{"formula": "tetragonal Al4C2SeS", "sg": "I-4, No. 82", "case": "N replacing C (NC), under growth conditions most conducive to the defect, on the 2a site at (0, 0, 0)", "xc": "r2SCAN with HSE06 band edges", "energy of formation for net charge +1 with the electron chemical potential at the VBM [eV]": -1.21, "energy of formation for net charge 0 with the electron chemical potential at the VBM [eV]": 1.03}
{"formula": "AgMg2GaS4", "sg": "I-42m", "case": "Al on Mg's site, in the growth that favours it most", "xc": "r2SCAN with HSE06 band edges", "remark": "further charges may be stable", "defect formation energy at mid-gap [eV]": 0.19}
{"formula": "rhombohedral SrCa8As6", "sg": "R-3, No. 148", "case": "Se replacing As (SeAs)", "xc": "HSE06 hybrid DFT", "remark": "further charges may be stable", "donor level (+1/0) above Ev [eV]": 1.99, "donor level (+1/0) below Ec [eV]": 0.06}
{"formula": "Sr3Ir4In4", "sg": "I-43m", "case": "(211) surface, ending in IrIn (out of SrIrIn) over 2 Ir", "xc": "r2SCAN meta-GGA", "work function Φ [eV]": 4.0}
{"formula": "(10-1) monoclinic CaLa5Te6 surface", "sg": "C2/m, No. 12", "case": "terminated by CaLa5Te6 over CaLa5Te6", "xc": "r2SCAN+rVV10", "work function Φ [eV]": 2.9}
{"formula": "monoclinic GdCu2O4", "sg": "C2/c, No. 15", "xc": "r2SCAN meta-GGA", "E_above_hull [meV per atom]": 0.0, "E_coh per atom [eV per atom]": 5.17, "calculated density [g/cm³]": 7.43}
{"formula": "Dy0.5Y1.5O3", "sg": "Ia-3, No. 206", "case": "statistically disordered mixed crystal", "xc": "HSE06 hybrid DFT", "remark": "4f levels left out", "calculated smallest direct gap [eV]": 5.68, "calculated bandgap bowing coefficient b [eV]": 0.01}
{"formula": "hexagonal ZnTe", "sg": "P63mc, No. 186", "case": "F replacing Te (FTe), Wyckoff 2b, x = 1/3, y = 2/3, z = 0.84, at the chemical potential limit most favourable to the defect", "xc": "r2SCAN+rVV10 with HSE06 band edges", "defect formation energy at mid-gap [eV]": 1.96}
{"formula": "tetragonal Mo5Si3", "case": "dilute As dopant", "xc": "r2SCAN meta-GGA", "remark": "it replaces Si; with a chemical potential of -0.75 eV for the replaced atom", "heat of solution ΔH_sol from the pure element [eV]": 0.18}
{"formula": "tetragonal BaLa2In2O7", "sg": "P42/mnm, No. 136", "case": "Y replacing Ba (YBa)", "xc": "HSE06 hybrid DFT", "transition level (+1/-1) above Ev [eV]": 3.90, "transition level (+1/-1) below Ec [eV]": 0.18}
{"formula": "triclinic Cu6As4S9", "sg": "P1, No. 1", "case": "F replacing S (FS), site at 0.25 0.49 1.01, multiplicity 1, Wyckoff letter a", "xc": "r2SCAN with HSE06 band edges", "remark": "further charges may be stable", "unpaired electron number in the q = 0 state": 1, "unpaired electron number in the q = -1 state": 0.00}
{"formula": "(110) tetragonal Zr4RhIr surface", "sg": "I422, No. 97", "case": "terminated by Zr over RhIr", "xc": "r2SCAN meta-GGA", "work function Φ [eV]": 3.5}
{"formula": "(001) orthorhombic LaZn4 surface", "sg": "Cmcm, No. 63", "case": "terminated by 2 Zn over LaZn2", "xc": "r2SCAN meta-GGA", "work function Φ [eV]": 4.1}
{"formula": "Sr2GeO4", "sg": "Fddd", "case": "Sr vacancy", "xc": "HSE06 hybrid DFT", "acceptor level (0/-1) above Ev [eV]": 1.28, "acceptor level (0/-1) below Ec [eV]": 3.96, "double acceptor level (-1/-2) above Ev [eV]": 1.60, "double acceptor level (-1/-2) below Ec [eV]": 3.63}
{"formula": "monoclinic AlNbO4", "case": "interstitial Al (Al_i)", "xc": "r2SCAN with HSE06 band edges", "remark": "further charges may be stable", "unpaired electron number in the q = +3 state": 0.00, "unpaired electron number in the q = +1 state": 0.00, "unpaired electron number in the q = 0 state": 1}
{"formula": "rhombohedral BaZn3V2O8(OH)2", "sg": "R-3m, No. 166", "case": "missing Ba atom (Va_Ba), at the chemical potential limit most favorable to the defect", "xc": "r2SCAN with HSE06 band edges", "remark": "By its imaginary polar vibration the perfect crystal would distort at 0 K, and these numbers are for the undistorted form", "energy of formation for net charge +2 with the electron chemical potential at the VBM [eV]": 2.13, "energy of formation for net charge +1 with the electron chemical potential at the VBM [eV]": 2.42, "energy of formation for net charge -2 with the electron chemical potential at the VBM [eV]": 5.43}
{"formula": "C6H4Cl3CsN2O3", "sg": "P21/m", "case": "(010) surface, ending in O over H", "xc": "r2SCAN+rVV10", "calculated surface bandgap Eg [eV]": 3.67}
{"formula": "trigonal AlSnSbO6", "sg": "P-31c, No. 163", "case": "Si replacing Sb (SiSb)", "xc": "r2SCAN with HSE06 band edges", "remark": "further charges may be stable", "0–0 transition energy for electron capture starting from charge state 0 [eV]": 1.88, "lattice relaxation energy for electron capture by the 0 charge state [eV]": 1.28, "avg. phonon energy (e⁻ capture at q = 0) [meV]": 67, "lower bound on the Huang–Rhys factor S for electron capture in charge state 0": 19.1, "classical energy barrier to non-radiative electron capture by the defect in charge state 0 [eV]": 0.07}
{"formula": "(100) monoclinic Nb2Cr2C3 surface", "sg": "C2/m, No. 12", "case": "terminated by a half layer of C over Nb", "xc": "r2SCAN meta-GGA", "work function Φ [eV]": 4.8}
{"formula": "monoclinic Ag2CdSnSe3S", "sg": "Cm, No. 8", "case": "missing S atom (VS), at the chemical potential limit most favorable to the defect", "xc": "r2SCAN+rVV10 with HSE06 band edges", "remark": "further charges may be stable", "defect formation energy at mid-gap [eV]": 1.69}
{"formula": "(011) orthorhombic Sr3Ga4 surface", "sg": "Immm, No. 71", "case": "terminated by a half layer of Sr over Sr and Ga", "xc": "r2SCAN meta-GGA", "directionally averaged tensile surface stress [N/m]": 0.0}
{"formula": "rhombohedral Mg3TeO6", "sg": "R3, No. 146", "case": "Li replacing Mg (LiMg), under growth conditions most conducive to the defect, on the 3a site at (0, 0, 0.49)", "xc": "r2SCAN with HSE06 band edges", "remark": "further charges may be stable", "energy of formation for net charge 0 with the electron chemical potential at the VBM [eV]": 1.54, "energy of formation for net charge -1 with the electron chemical potential at the VBM [eV]": 3.35}
{"formula": "BaMgO2", "sg": "Cmcm", "case": "F on O's site, site 4c at 0 0.69 0.25", "xc": "r2SCAN with HSE06 band edges", "donor level (+1/0) above Ev [eV]": 4.66, "donor level (+1/0) below Ec [eV]": 0.03}
{"formula": "monoclinic HfO2", "case": "F-Sc pair (F_i–Sc_Hf)", "xc": "HSE06 hybrid DFT", "remark": "Sc_Hf–F_i(0) can rearrange into a lower defect; the host may rearrange around Sc_Hf–F_i(0); Sc_Hf–F_i can rearrange into a lower defect; the host may rearrange around F_i(0); F_i can rearrange into a lower defect", "binding energy of the complex (energy cost of separating the pair) for neutral pair from neutral constituents [eV]": 0.92}